Computed values

PBE run on ordered Mg₀.₅Zn₀.₅SnO₃ (R3) finished: density = 5.943 g/cm³, mean distance to the nearest neighbour = 2.060 Å, lattice constant a = 5.350 Å, lattice constant c = 14.30 Å, mean distance from the Mg site to its 6 nearest neighbours = 2.145 Å
MEAM (force field) run on Pd finished: shear modulus (Hill average) = 49.76 GPa, Young's modulus (Hill average) = 137.6 GPa, elastic constant C11 = 234.7 GPa, elastic constant C12 = 176.8 GPa, elastic constant C44 = 71.53 GPa; vs experiment: shear modulus 43 GPa (polycrystal, 298 K, coarse-grained, ultrasonic), Young's modulus 117 GPa (99.5% purity), C11 227.1 GPa (single crystal, 300 K), C12 176 GPa (fcc, 298 K), C44 71.6 GPa (single crystal, 298 K)
PBEsol run on TiFe2Co2Ni7 (P-4m2), on the lattice of MnFe2Co2Ni7 finished: magnetic moment = 0.91 μB per atom
PBE+D3(BJ) run on Cl₈NbSc (P2) finished: lowest optical phonon at the zone centre (negative if imaginary) = 42.81 cm⁻¹
PET-OMat-S (machine-learned potential) run on AgBiGe₂P₄ (I4̄) finished: lowest optical phonon at the zone centre (negative if imaginary) = 45.10 cm⁻¹
MACE-MPA-0 (machine-learned potential) run on Cr₃FeSi₄ (R3) finished: bulk modulus = 168 GPa
MS2 run on ordered Sn₀.₅Ge₀.₅O₂ (Pmn2₁) finished: hole mass (harmonic mean over directions) = 1.494 m_e
WC run on NiO, two-dimensional structure, -1.2% in-plane uniaxial strain perpendicular to the shortest lattice vector finished: density of states within about 0.2 eV of the Fermi level = 0.711 states/eV per atom, spin polarisation near the Fermi level = -35.10 %, largest spin moment on one atom = 0.821 μB
PBE run on ordered RbBr₀.₇₅Cl₀.₂₅ (Pm3̄m) finished: elastic constant C44 = 4.40 GPa
LDA run on ordered W₀.₅Mo₀.₅ (Cmmm) finished: density of states within about 0.2 eV of the Fermi level = 0.553 states/eV per atom, mean Fermi velocity = 7.908 10⁵ m/s
PBE run on AsBrCuGa (I2₁2₁2₁) finished: longest distance from As to its first shell of neighbours = 2.423 Å
PBEsol run on Ru4Pt2NiAl7 (P4mm), -1.2% uniaxial strain along [110] finished: volume = 13.2 Å³ per atom
PBEsol run on Al2S3 (R-3c) finished: electron effective mass = 0.45 electron masses
r2SCAN run on FeH₂O₂, two-dimensional structure, strained +1% along both in-plane axes finished: ionization energy = 1.34 eV
r2SCAN0 run on O₆PbSr₂Ti (Fm3̄m), with the lattice vectors of Ba₂TiPbO₆ finished: computed smallest direct gap = 3.657 eV
rev-vdW-DF2 run on ordered GeS₀.₂₅Se₀.₅Te₀.₂₅ (Pm) finished: hole mass (harmonic mean over directions) = 0.538 m_e
PBEsol run on Nb₂PdS₆, two-dimensional structure, strained -2% along both in-plane axes finished: computed band gap = 0.00 eV
PBEsol run on CGeSi₆ (Pm), +2.4% uniaxial strain parallel to [010] finished: lattice constant a = 6.038 Å, lattice constant b = 3.711 Å, lattice constant c = 6.336 Å, density = 2.962 g/cm³, mean distance to the nearest neighbour = 2.153 Å, shortest distance from C to its first shell of neighbours = 1.931 Å
PBEsol run on NbW₅ (Cmmm), at 12 gigapascals finished: volume = 15.3 Å³ per atom
PBEsol+D3(BJ) run on GaSbSe₂Te (P3m1) (remark: doubtful: it includes the strain energy of another functional's geometry) finished: formation energy = -0.24 eV per atom
PW91 run on ordered K₀.₅Li₀.₅Te (P6₃/mmc), at 6 gigapascals finished: lowest optical phonon at the zone centre (negative if imaginary) = -30.84 cm⁻¹
PBEsol run on HfO₄Si (Fmmm), +2.4% (100) biaxial strain, out-of-plane dimension fixed (remark: doubtful) finished: hole mass (harmonic mean over directions) = 1.753 m_e, energy relative to the unstrained cell = 16.33 meV/atom
PBE run on SnWO5 (Pmc21), -0.8% biaxial strain in the (100) plane finished: volume = 17.8 Å³ per atom
PET-OMat-S (machine-learned potential) run on HfNTi (Cmmm), ε_biax = -2% in the (010) plane finished: energy relative to the unstrained cell = 14.13 meV/atom, mean in-plane stress, positive in tension = -8.339 GPa